Calculated properties

MnCdTe2 (#8), ε_biax = -2% in the (001) plane / DFT-LDA / net spin moment: 0.00 Bohr magnetons per atom
NbSn2Se5S (#8) / DFT-LDA / N(E) within ~0.2 eV of EF: 0.228 states/eV per atom
CdPd (#221) / rev-vdW-DF2 / N(E) within ~0.2 eV of EF: 0.410 states/eV per atom
SbTeSe4 (#15) / rev-vdW-DF2 / formation energy from the elements: -0.09 eV/atom
In2Hf5N3 (#166) / PET-OMat-S (machine-learned potential) / VRH shear modulus G: 88.43 GPa / E_VRH: 222.6 GPa / elastic constant C11: 279.6 GPa / elastic constant C12: 90.45 GPa / elastic constant C13: 103.8 GPa / elastic constant C33: 230.7 GPa
Pt2VS6 (#148), magnetic moments reversed on every other (10-11) plane / rVV10 / V/N: 19.0 Å3/atom
CoRhSr2N (#123) / r2SCAN meta-GGA / net spin moment: 0.35 Bohr magnetons per atom
GeSb2SeTe3 (Pm), -3% biaxial strain in the (001) plane / rev-vdW-DF2 / a-axis length: 7.066 Å / b lattice parameter: 4.093 Å / c-axis lattice parameter: 14.31 Å / theoretical density: 6.337 g/cm³ / average distance from each atom to its closest neighbor: 2.898 Å / shortest Sb nearest-neighbour distance: 2.941 Å
AgPdBr6 (#12), ε_biax = +0.5% in the (001) plane / rev-vdW-DF2 / N(E) within ~0.2 eV of EF: 0.353 states/eV per atom
ordered Ba0.5Sr0.5Cl2 (#123), ε_biax = +1.6% in the (110) plane / HSE06 hybrid DFT / a-axis length: 5.086 Å / c-axis lattice parameter: 7.322 Å / theoretical density: 3.217 g/cm³ / average distance from each atom to its closest neighbor: 3.105 Å / shortest Ba nearest-neighbour distance: 3.176 Å / maximum first-shell Ba–neighbour separation r_max: 3.176 Å
PdPt2CoSc4 (#166) / mBEEF / V/N: 17.1 Å3/atom
Pt7Zr2 (#12) / MACE-MPA-0 (machine-learned potential) / V/N: 17.3 Å3/atom
HgBaP (#194) / DFT-LDA / formation energy from the elements: -0.81 eV/atom
Ag2Cs3I (#123) / HSE06 hybrid DFT / a-axis length: 4.605 Å / c-axis lattice parameter: 13.86 Å / theoretical density: 4.188 g/cm³ / average distance from each atom to its closest neighbor: 3.973 Å / shortest Ag nearest-neighbour distance: 3.959 Å / maximum first-shell Ag–neighbour separation r_max: 4.679 Å
ordered AgCNTe0.75S0.25 (#6), ε_biax = +4.5% in the (001) plane / HSE06 hybrid DFT (remark: doubtful) / imaginary part of the refractive index at 589 nm: 0.000
RuMo2 (#164) / r2SCAN meta-GGA / incompressibility: 280 GPa
FeCo4Zn (C2/m) / r2SCAN meta-GGA (remark: doubtful: it includes the strain energy of another functional's geometry) / formation energy from the elements: 0.00 eV/atom
Ga4Al3NP6 (R3m) / r2SCAN meta-GGA / V/N: 18.9 Å3/atom
Ca2GaNbO6 (I4/m) / MACE-MPA-0 (machine-learned potential) / wavenumber of the lowest-lying optical phonon at the Brillouin zone centre (negative if imaginary): -137.2 cm⁻¹
IrBaCs2O4 (#119) / HSE06 hybrid DFT (remark: not the ground state) / max. atomic spin moment ms: 1.740 Bohr magnetons
NiPtCo5Fe7 (#99) / DFT (PBEsol) / theoretical density: 9.844 g/cm³ / average distance from each atom to its closest neighbor: 2.433 Å / a-axis length: 2.734 Å / c-axis lattice parameter: 21.19 Å / mean bond length between the Pt site and its 12 nearest neighbours: 2.682 Å
BiSb3S3Te3 (#6) / HSE06+D3(BJ) / theoretical band gap: 0.42 eV
zinc-blende InP (F-43m) / TASK / effective mass of electrons: 0.11 m_0; vs experiment: electron mass 0.08 m_e (zincblende, 298 K)
In2Ni3Te2 (#12), lattice parameters set to Ni3Bi2Te2 values / r2SCAN meta-GGA / N(E) within ~0.2 eV of EF: 0.532 states/eV per atom
PdCo (#51), ε_biax = -1.5% in the (001) plane / PBEsol+SOC / net spin moment: 1.11 Bohr magnetons per atom; vs experiment: unstrained PdCo (phase not stated): saturation moment per atom 1.16 μB
RaP2O6 (#162) / DFT (PBEsol) / low-frequency dielectric constant: 10.1
Nb4MoSi3C8 (P3m1) / DFT (PBEsol) / formation energy from the elements: 0.16 eV/atom
NiCs4O4 (#12) / DFT (PBEsol) / formation energy from the elements: -1.11 eV/atom
WAl8 (I4/mmm), +2% biaxial strain in the (001) plane, other dimensions held / r²SCAN+rVV10 / N(E) within ~0.2 eV of EF: 0.461 states/eV per atom / ΔE vs. the undeformed cell: 9.491 meV/atom / half-trace of the in-plane stress tensor (compression negative): 4.663 GPa
SnCo8 (#139), moments aligned ferromagnetically / DFT (PBEsol) / theoretical band gap: 0.00 eV
Re4W2Ti (#107) / PET-MAD-S 1.6 (machine-learned potential) / incompressibility: 233 GPa
Ag2SiO3 (P212121), +0.8% uniaxial strain along [010] / r²SCANh / theoretical band gap: 1.79 eV